Simulation summary

When CdMnSe2 (R3m) is calculated with rSCAN (remark: not the ground state), the volume is 27.3 Å³/atom.

When Pb5ZnSeTe5 (P3m1) is calculated with r2SCAN, the electron effective mass is 0.19 m_e.

We ran PBEsol on HfTa₂SiC₃ (R3m, no. 160) and found that its volume is 11.9 Å³/atom.

We ran r2SCAN-L on Ni₄AuIn (C2/m, no. 12) (remark: doubtful: it includes the strain energy of another functional's geometry) and found that its formation energy is 0.03 eV/atom.

When Rb₂TlPO₄ (Imm2, no. 44) is calculated with r2SCAN, the electron effective mass is 1.12 m_e.

We ran rev-vdW-DF2 on HfSn₃S₆Se₂ (P3m1, no. 156) and found that its onset of strong absorption (10 per μm) is 1.900 eV, its reflectance at 589 nm is 35.13 %, its refractive index at 589 nm is 3.782, its extinction coefficient at 589 nm is 0.673, its refractive index at 193 nm is 1.865 and its extinction coefficient at 193 nm is 2.288.

When MgCdZn₄O₆ (P3, no. 143) is calculated with PBEsol, the volume is 12.5 Å³/atom.

When Nb₆Cu₇ (R3̄m, no. 166) is calculated with HSE06 (remark: without LO-TO splitting), the highest zone-center phonon is 303 cm-1.

When Ag3AsSSe3 (Cm) is calculated with r2SCAN (remark: doubtful: it includes the strain energy of another functional's geometry), the formation energy is -0.10 eV/atom.

When MnIr3O8 (R-3m) is calculated with HSE06, the magnetic moment is 0.17 μB/atom.

We ran rVV10 on GeSe₂ (I4̄2d, no. 122) (ε_biax = +2.4% in the (001) plane) (remark: doubtful: it relaxed to a cell whose proportions differ from the given one's by over 8%) and found that its hole mass (harmonic mean over directions) is 0.360 m_e, its energy relative to the unstrained cell is 0.953 meV/atom and its mean in-plane stress, positive in tension is 0.259 GPa.

When Ag2Ni2TeO6 (C2/m) is calculated with AM05+U, the density of states within about 0.4 eV of the Fermi level is 0.147 states/eV per atom, the spin polarisation near the Fermi level is 32.91 % and the largest spin moment on one atom is 1.736 μB.

We ran MACE-MPA-0 (machine-learned potential) on Ti2Si5C7 (R3m) (-2.25% biaxial strain in the (0001) plane, other dimensions held) and found that its energy relative to the unstrained cell is 18.27 meV/atom and its mean in-plane stress, positive in tension is -11.95 GPa.

We ran r2SCAN on YGe (F4̄3m, no. 216) and found that its volume is 34.6 Å³/atom.

When Pb₂Sn₂MgS₅ (R3m, no. 160) is calculated with MACE-MPA-0 (machine-learned potential) (remark: without LO-TO splitting), the highest zone-center phonon is 266 cm-1.

When YPd₂Tl₃ (P6/mmm, no. 191) is calculated with WC, the density of states within about 0.2 eV of the Fermi level is 0.481 states/eV per atom.